Calculated properties

- RbLiSeO₄ [F4̄3m]: DFT-PBEsol ΔEf -1.5 eV per atom
- AgSrCO₃F [P6̄m2]: DFT (LDA) ΔEf -2.1 eV per atom
- K₄PdPtS₄ [Cm]: DFT-r2SCAN ΔEf -1.1 eV per atom
- K₃Na₃Sb₂AsH₃ [R3]: DFT-r2SCAN ΔEf -0.4 eV per atom
- Mg₂Zn₂STe₂Se [Pm]: PET-MAD-S 1.6 (machine-learned potential) ΔEf -1.0 eV per atom
- InRuAs [P6̄2m]: DFT-r2SCAN ΔEf 0.1 eV per atom
- Ga₂PAs [C2/m]: PET-OMAD-S (machine-learned potential) ΔEf -0.2 eV per atom
- KSnF₃ (potassium trifluorostannate(II)) [P2₁/m]: DFT-PBEsol ΔEf -2.5 eV per atom